First-principles data

bulk rock salt (Fm-3m) AlN was studied in LDA on r2SCAN+rVV10 geometries (remark: not checked against measurements), where its energy relative to bulk wurtzite (P63mc) equals 188.1 meV per cation.